hydrogenated amorphous carbon (a-C:H, 36 at.% H, C96H54 cell), reaction C=C + HBr → C(Br)-CH of one molecule with one C=C bond, at one 1.35 Å bond picked for a low transition state, with the attacked C bonded to 1 H and 2 C, and the double bond's other C to 1 H and 2 C at angles of 118° and 125° to the bond / r2SCAN+rVV10 (remark: this method missed its lab check on reaction energies; the glass is a bond-switching model) / E(product) − E(empty glass) − E(free molecule) -0.24 eV
formation of RuH2(C2H5)I(PF3)3 from RuH2(PF3)3 and CH3CH2I by gas-phase oxidative addition / ωB97X-D3(BJ) (remark: a species has a lower, rearranged form) / Hirshfeld charge of the ruthenium atom in the product 0.09 e
zinc blende polymorph of Al0.67Sc0.33N with an anion-site As fraction of 8.33%, zero pressure, one Al32Sc16N44As4 SQS / r2SCAN+rVV10 / effective coordination number of aluminum 3.6 / mean Al bond length 1.914 Å / effective coordination number of scandium 3.9 / mean Sc bond length 2.100 Å / effective coordination number of nitrogen 3.7 / mean N bond length 1.955 Å
Ge(100) 2×1 with both atoms of every dimer bearing one Cl, and F in place of 1.6 Cl per nm², 1.28 nm^2 surface supercell / r2SCAN+rVV10 (remark: this method missed its lab check on level shifts) / change in vacuum level on surface modification, aligned to the potential in the slab interior 0.14 eV
[Hg(C10H12N2O8)(H2O)]²⁻ in aqueous solution, capped trigonal prismatic, singlet, ligand bound by 2 amine N and 4 carboxyl O; ligand, in any protonation state: ethylenediaminetetraacetate / B3LYP-D4/C-PCM with 12 explicit outer waters / average bond distance between Hg and the amine N of the ligand 2.434 Å / mean length of the Hg–O bonds to the ligand's carboxyl donors 2.598 Å / mean mercury–oxygen distance for inner-sphere water ligands 2.287 Å / number of hydrogen bonds donated to outer-sphere water molecules 2 / no. of H-bonds accepted from outer H₂O 11
hydroxylated (-111) surface of monoclinic HfO2 with 2.3 terminal OH/nm² and 2.3 bridging OH/nm², band of the bend of OH bonded to two Hf (the highest in wavenumber of 5 such; one mode per cell) at the reacting site before the step O-H* + RuCp2 → O-Ru(C5H5)* + CpH, supercell cross-section 1.3 nm² / DFT-PBEsol (remark: not checked against measurements) / IR intensity per cell with the field normal to the surface 0.0 km/mol
bare Cu(100), one impact of a neutral 25 eV Ar atom, incident along the normal, aimed at a point 0.1 Å from the highest Cu atom, on a line that passes 0.10 Å from Cu at the top and 1.69 Å from Cu 1.8 Å below the top, slab at 0 K / PBEsol on r2SCAN geometries (remark: not checked against measurements; one trajectory, not a mean; too near zero to tell its sign) / energy of the relaxed post-impact slab and all outgoing species at rest, relative to the initial slab plus the isolated projectile 0.17 eV
(0001) face of beta-Si3N4 bearing 6.0 OH and 6.0 NH species per square nanometre, C atom (bonded to 3 H and C; 2.7 Å above the adsorbate-free surface's top heavy atom) of intact adsorbed GaEt3, θ = 0.67 nm⁻² / PBEsol ΔSCF on r2SCAN+rVV10 geometries (remark: not checked against measurements; the surface is metastable, as it has a lower form) / C 1s binding energy shift relative to C bonded to 3 H and C in gas-phase GaEt3 -1.06 eV
amorphous In-Zn-O with In:Zn = 1:3, O atom (bonded to 1 In and 3 Zn; 3.44 Å from the defect) at an O vacancy holding two H (charge +2; as one H on metal and a hydroxyl; the missing O was bonded to 1 In and 3 Zn; nearest metals In at 1.9 Å, Zn at 2.2 Å, Zn at 2.2 Å, Zn at 2.3 Å and In at 3.3 Å) / DFT-r2SCAN (remark: such values missed their lab check; a learned potential made the glass) / oxygen-17 quadrupolar coupling C_Q -2.85 MHz / quadrupolar asymmetry 0.57
anatase titanium dioxide (I41/amd), nitrogen at the oxygen position (NO), total magnetic moment 1 μB for q = +6 and 0 μB for q = +5, metastable configuration at q = +5 / DD-r2SCAN (remark: it has rearranged away from the named sites; one charge is never the lowest (negative U); an unsure charge correction; from an extrapolated curve; such barriers missed their lab check, and real ones can be far lower) / classical barrier to electron trapping by the defect in charge state +6, from configuration-coordinate curves 0.01 eV
gaseous AuCl(N2), name: chloro(dinitrogen)gold / G0W0@ωB97X-D3(BJ)//ωB97X-D3(BJ) (remark: not checked against measurements) / ionization energy of occupied level 7, counted from the highest, degenerate levels grouped 18.4 eV / ionization energy of occupied level 8, counted from the highest, degenerate levels grouped 21.9 eV / ionization energy of occupied level 9, counted from the highest, degenerate levels grouped 23.9 eV / ionization energy of occupied level 10, counted from the highest, degenerate levels grouped 36.6 eV
outward diffusion of boron at the ferromagnetic Ni(100) surface, 1.8 B nm⁻², initial state: lowest-energy site 2.15–4.3 Å deep, final state: lowest-energy site ≤ 2.15 Å deep / r2SCAN+rVV10 on rescaled rev-vdW-DF2 geometries (remark: not checked against measurements; a whole plane shifted sideways, so it may depend on the slab's size; the saddle leads to a state with a displaced host atom) / ZPE-uncorrected overall barrier 0.86 eV
Co interstitial in a-Y2Si2O7, charge q = +2, average of all cells / HSE06 on r2SCAN geometries (remark: not checked against measurements; a learned potential made the glass; a lower path may be missing) / energy barrier to migrate 10 Å from the most stable site 2.48 eV
the reaction Co(CO)3(NO)* → Co(CO)2(NO)* + CO* on Si-terminated CoSi2(111) precovered with 8.1 H per nm², 1.12 nm² cell / harmonic transition-state theory on rev-vdW-DF2 (remark: this method missed its lab check on clean surfaces' barriers; counts from the reactant's rearranged layer; the top may be too high, as its layer is in a higher form than the reactant's; any barrier to entering the layer is left out; may be too fast, as any rise to the separated fragments isn't counted) / log10 of the unblocked reaction probability per gas-surface encounter at 300 °C (no blocking by the layer) -6.9
clean (10-10) AlN, reaction AsH3(g) → AsH2* + H* (dissociative adsorption; AsH2 goes to the Al atom and H to the N atom) at two top atoms that face each other across a trough (bare Al and bare N), slab area 1.23 nm² per cell / r2SCAN+rVV10 / equilibrium length of the product's newly created As-Al bond 2.49 Å / equilibrium length of the product's newly created H-N bond 1.03 Å
gaseous BMe3(SMe2), name: (dimethyl sulfide)trimethylboron / binary-encounter-Bethe (BEB) theory on G0W0 levels//ωB97X-D3(BJ) (remark: this method missed its lab check) / maximum total electron ionization cross section σ_max 22.8 Å²
the aqueous cleavage of the Si-Si bond of SiH(OH)-Si on an edge of a ten-atom cage cut from silicon and capped with H, as on a (100) face (a cluster model of silicon) by HF2⁻ with NH4⁺, 3 further explicit waters, etchant at 1 mol/L, its parts already together, associative path / ωB97M-V/SMD//B3LYP-D4 (remark: this method missed its lab check) / Gibbs energy change ΔG for forming the prereaction complex from the separated reactants at 25 °C 20.6 kJ mol⁻¹ / G(TS1) − ΣG(isolated reactants) at 25 °C (Si–F bond formation and 2 H transfers) 51.1 kJ mol⁻¹ / relative Gibbs energy of intermediate 1 (adduct, 25 °C, separated reactants = 0) 40.6 kJ mol⁻¹ / ΔG‡ of TS2 (Si–Si scission, 25 °C) measured from the separated reactants 61.6 kJ mol⁻¹ / Gibbs free energy of the second intermediate (bond cleaved, new group on the central atom) relative to the separated reactants at 25 °C 48.1 kJ mol⁻¹ / free energy of the third transition state (2 hydrogen transfers) relative to the isolated reactants at 25 °C 55.4 kJ mol⁻¹
the reactant complex of the gas-phase ligand exchange VCl4 + AlH(CH3)2 → VHCl3 + Al(CH3)2Cl, doublet / PBE0-D3(BJ)//ωB97X-D3(BJ) (remark: not checked against measurements) / enthalpy change from the free reactants at 298 K -24.3 kJ mol⁻¹
F-43m phase of GaSb with S-for-Sb substitution at 6.25% of the Sb positions (doping level 1.1×10²¹ cm⁻³), neutral dopant superlattice, r2SCAN+rVV10 cell parameters of the undoped host / DFT-r2SCAN (remark: not checked against measurements; rough, as the carriers share unlike valleys) / computed strain-only band gap change ΔE_g on doping 0.063 eV
Ir at the Σ3 (111)[1-10] symmetric tilt grain boundary of bcc Mo, one impurity atom per 0.69 nm² / DFT-PBEsol (remark: the same calculation in r2SCAN missed its lab check) / segregation energy at the most stable site, relative to a substitutional site in bulk Mo (negative = favorable segregation) -1.38 eV
Pt interstitial in a-WSi2, largest interstitial voids as initial sites, relaxed, arithmetic mean over sites / DFT-r2SCAN (remark: not checked against measurements; a learned potential made the glass) / solution energy with bulk platinum as the reference state -1.39 eV
polar o-phase (Pca21) Hf0.5Zr0.5O2 (111) layer between two grounded Rh (111) contacts, 6 cation planes thick, ordered alloy, fcc Rh strained to fit the film, abrupt single-domain model, polarization counted from cubic fluorite, with 1/2 H added for each outermost cation at its top interface, polarized toward the top interface, planes counted from the interface that the polarization points away from / r2SCAN+rVV10 (remark: not checked against measurements) / out-of-plane polar offset Δz(cation–anion) at cation plane 1 0.15 Å / out-of-plane polar offset Δz(cation–anion) at cation plane 2 0.18 Å / out-of-plane polar offset Δz(cation–anion) at cation plane 3 0.18 Å / out-of-plane polar offset Δz(cation–anion) at cation plane 4 0.18 Å / out-of-plane polar offset Δz(cation–anion) at cation plane 5 0.17 Å / out-of-plane polar offset Δz(cation–anion) at cation plane 6 0.23 Å
amorphous mixed oxide of indium, gallium and zinc in the atomic proportions 1:4:1, random O atom, pristine / r2SCAN with half a core hole (remark: such values missed their lab check; a learned potential made the glass) / mean O K-edge absorption threshold energy over the 3 sites coordinated to 3 Ga and 1 Zn (defined at 0.25 Mb, 1 eV broadening, energy axis calibrated on the measured ZnO peak) 532.82 eV / mean O K-edge absorption threshold energy over the 15 sites coordinated to 1 In and 2 Ga (defined at 0.25 Mb, 1 eV broadening, energy axis calibrated on the measured ZnO peak) 532.29 eV / O K-edge XAS onset energy averaged over the 3 sites coordinated by 1 In, 2 Ga and 1 Zn (at a cross section of 0.25 Mb, broadened by 1 eV, aligned to the experimental ZnO peak) 532.76 eV / O K-edge XAS onset energy averaged over the 4 sites coordinated by 1 In, 1 Ga and 1 Zn (at a cross section of 0.25 Mb, broadened by 1 eV, aligned to the experimental ZnO peak) 531.91 eV / O K-edge XAS centroid (528–548 eV, 1 eV broadening, calibrated to the measured ZnO peak, averaged over 64 sites) 539.12 eV / centre of gravity of the oxygen K-edge X-ray absorption from 528 to 548 eV, with 1 eV broadening and the energy scale set by the measured ZnO peak, smallest of 64 site values 538.60 eV
tetragonal Al3Ru2 (I4/mmm), copper diffusion by exchange with a vacancy, Ru-site substitutional–vacancy pair, vacancy also on the Ru site / RPBE on r2SCAN geometries (remark: not checked against measurements; an upper bound; activation energies built on it missed their lab check) / barrier to migration parallel to the (001) plane 3.06 eV / E_m (3D), upper bound 5.87 eV / maximum saddle-point energy of the dopant-moving jumps, with the lowest dopant–vacancy pair as zero 2.05 eV